Simulation summary

rev-vdW-DF2//r2SCAN+rVV10 gives the reaction HBr(g) → HBr(surface, split or whole) on amorphous InGaZnO4 with 1.7 HBr nm⁻² adsorbed on the clean surface (simulation cell with a 1.16 nm² cross-section parallel to the surface) (remark: not checked against measurements; a rebuilt layer, which a real surface needn't reach; one patch of a glass that a learned potential made) a ΔEr averaged over coverage from 0 to this value of -2.27 eV and an average reaction energy from 0.9 per nm² to this coverage of -2.05 eV.
HSE06 hybrid DFT gives the Ge–O complex (Ge_Si–O_i) in α-quartz silica (P3_221, trigonal) (charge +1, spin 1/2, about C1 symmetry, nucleus: O with 1 O at 1.31 Å and 1 Ge at 1.93 Å, part of the defect and with the most spin) (remark: the sign means little, as η is near 1) a ¹⁷O nuclear quadrupole coupling e²Qq/h of -13.5 MHz and an asymmetry parameter of the electric-field-gradient (EFG) tensor of 0.94.